Simulation summary

YNi$_{4}$Ga$_{6}$ (P$\bar{6}$m2) by r2SCAN meta-GGA => D(E$_{F}$) 0.45 per eV per atom